Computed values

Q: What does PET-OMAD-S (machine-learned potential) give for orthorhombic Al2 Ru1 in #63 (remark: without LO-TO splitting)?
A: The highest zone-center phonon frequency is 459 cm⁻¹.

Q: What does SOGGA give for hexagonal Co1 Sn1 in #194 (remark: without LO-TO splitting)?
A: The highest zone-center phonon frequency is 232 cm⁻¹.

Task: estimate the r²SCAN result for orthorhombic In1 Ti2 in #63 (ε_biax = -2.25% in the (001) plane, all other strains zero) (remark: without LO-TO splitting).
Answer: highest zone-center phonon frequency 298 cm⁻¹

Task: estimate the EAM (force field) result for B11 TiAg in P4/nmm (+3.6% shear strain between [100] and [001]) (remark: without LO-TO splitting).
Answer: highest zone-center phonon frequency 261 cm⁻¹

Task: estimate the PBEsol result for tetragonal F1 H2 Mg1 Rb1 in #123 (+0.75% [110] uniaxial strain) (remark: without LO-TO splitting).
Answer: highest zone-center phonon frequency 1082 cm⁻¹

Q: What does rigid-ion Morse (force field) give for SnGeSiO6 in P312 (-3% biaxial strain in the (0001) plane) (remark: without LO-TO splitting)?
A: The highest zone-center phonon frequency is 944 cm⁻¹.

Q: What does rVV10 give for ScAuTe3 in Cmc21 (remark: without LO-TO splitting)?
A: The highest zone-center phonon frequency is 215 cm⁻¹.

Q: What does PET-OMAD-S (machine-learned potential) give for tetragonal Cd4 Mg1 Te5 in #119 (remark: without LO-TO splitting)?
A: The highest zone-center phonon frequency is 263 cm⁻¹.

Q: What does PET-OMAD-S (machine-learned potential) give for YZrF6 in Fm-3m (remark: without LO-TO splitting)?
A: The highest zone-center phonon frequency is 574 cm⁻¹.

Q: What does PBEsol give for tetragonal Ba1 In5 Pt1 in #123 (remark: without LO-TO splitting)?
A: The highest zone-center phonon frequency is 154 cm⁻¹.

Task: estimate the PBEsol result for trigonal Hg1 Mg2 S6 Zn3 in #156 (remark: without LO-TO splitting).
Answer: highest zone-center phonon frequency 400 cm⁻¹

Task: estimate the PET-OMAD-S (machine-learned potential) result for Y2BiSbO8 in Cmmm (remark: without LO-TO splitting).
Answer: highest zone-center phonon frequency 692 cm⁻¹

Task: estimate the r2SCAN+D3(BJ) result for AlInSi2S6 in Cm (remark: without LO-TO splitting).
Answer: highest zone-center phonon frequency 587 cm⁻¹

Task: estimate the PBEsol result for rhombohedral C1 Si7 Sn2 in #160 (-1.5% (0001) biaxial strain) (remark: without LO-TO splitting).
Answer: highest zone-center phonon frequency 714 cm⁻¹

Task: estimate the PET-OMAD-S (machine-learned potential) result for orthorhombic Al5 As4 Sb1 in #44 (remark: without LO-TO splitting).
Answer: highest zone-center phonon frequency 356 cm⁻¹

Task: estimate the BLYP result for MgIrCuGa in F-43m (remark: without LO-TO splitting).
Answer: highest zone-center phonon frequency 296 cm⁻¹